DFT results

| formula | space group | functional | result |
|---|---|---|---|
| Rb7H5Se | Cmcm | r2SCAN+rVV10 | average Bader charge of Rb 0.77 e; average Bader charge of H -0.77 e; average Bader charge of Se -1.49 e |
| ZrHfCuS4 | Imma | r²SCAN | average Bader charge of Cu 0.60 e; average Bader charge of Hf 2.14 e; average Bader charge of Zr 2.04 e; average Bader charge of S -1.19 e |
| FeMn2Sr8N8 | C2/m | r²SCAN | average Bader charge of Sr 1.43 e; average Bader charge of Mn 0.87 e; average Bader charge of Fe 0.10 e; average Bader charge of N -1.66 e |
| ZnRa2TeO6 | Fm-3m | r²SCAN | average Bader charge of Ra 1.63 e; average Bader charge of Zn 1.42 e; average Bader charge of Te 3.31 e; average Bader charge of O -1.33 e |
| Y2Mn2Cu15 | R-3m | r²SCAN | average Bader charge of Y 1.75 e; average Bader charge of Mn 0.51 e; average Bader charge of Cu -0.30 e |
| GaIn3Pd4 | P4/mmm | r²SCAN | average Bader charge of Pd -0.60 e; average Bader charge of In 0.61 e; average Bader charge of Ga 0.57 e |
| ZnPdRu2Sc4 | R-3m | r²SCAN | average Bader charge of Sc 1.51 e; average Bader charge of Ru -1.85 e; average Bader charge of Pd -1.50 e; average Bader charge of Zn -0.82 e |
| NpTlRb2F8 | I-4m2 | r2SCAN+U | average Bader charge of Rb 0.92 e; average Bader charge of Tl 0.93 e; average Bader charge of Np 3.07 e; average Bader charge of F -0.73 e |
| LuRh3B | Pm-3m | r²SCAN | average Bader charge of Lu 1.72 e; average Bader charge of Rh -0.56 e; average Bader charge of B -0.04 e |
| Bi2NiAlO6 | R3 | r2SCAN+U | average Bader charge of Bi 2.04 e; average Bader charge of Ni 1.35 e; average Bader charge of Al 2.58 e; average Bader charge of O -1.34 e |
| TiFeO4 | I-4m2 | r2SCAN+U | average Bader charge of Fe 2.01 e; average Bader charge of Ti 2.41 e; average Bader charge of O -1.11 e |
| Fe8Ge | I4/mmm | r²SCAN | average Bader charge of Fe 0.05 e; average Bader charge of Ge -0.42 e |
| Al8V | I4/mmm | r²SCAN | average Bader charge of V 0.27 e; average Bader charge of Al -0.03 e |
| GaCo5 | C2/m | r²SCAN | average Bader charge of Co -0.04 e; average Bader charge of Ga 0.19 e |
| AgRh3Sr2Sb4 | P-4m2 | r²SCAN | average Bader charge of Sr 1.42 e; average Bader charge of Rh -0.79 e; average Bader charge of Ag -0.24 e; average Bader charge of Sb -0.06 e |
| Pu2LiNa3Se6 | C2/m | r2SCAN+rVV10 | average Bader charge of Na 0.86 e; average Bader charge of Li 0.91 e; average Bader charge of Pu 1.84 e; average Bader charge of Se -1.19 e |
| RbAgB2Br8 | R-3 | r2SCAN+rVV10 | average Bader charge of Rb 0.86 e; average Bader charge of Ag 0.56 e; average Bader charge of B 1.50 e; average Bader charge of Br -0.55 e |
| InZnAgF6 | P-31c | r²SCAN | average Bader charge of Ag 0.83 e; average Bader charge of Zn 1.51 e; average Bader charge of In 2.18 e; average Bader charge of F -0.75 e |
| Au2Ni4Ge7 | C2/m | r²SCAN | average Bader charge of Ni -0.22 e; average Bader charge of Au -0.43 e; average Bader charge of Ge 0.25 e |
| Al5CuY6 | Cmmm | r²SCAN | average Bader charge of Y 1.39 e; average Bader charge of Cu -1.23 e; average Bader charge of Al -1.42 e |
| PuSbTe | P4/nmm | r2SCAN+rVV10 | average Bader charge of Pu 1.48 e; average Bader charge of Sb -0.45 e; average Bader charge of Te -1.03 e |
| CuRhHf | Cmcm | r²SCAN | average Bader charge of Hf 1.67 e; average Bader charge of Rh -1.46 e; average Bader charge of Cu -0.21 e |
| Sn5In6Ba3 | Pmmn | r²SCAN | average Bader charge of Ba 1.27 e; average Bader charge of In -0.15 e; average Bader charge of Sn -0.59 e |
| HgCuSCl | Pmma | r2SCAN+rVV10 | average Bader charge of Cu 0.60 e; average Bader charge of Hg 0.61 e; average Bader charge of S -0.55 e; average Bader charge of Cl -0.66 e |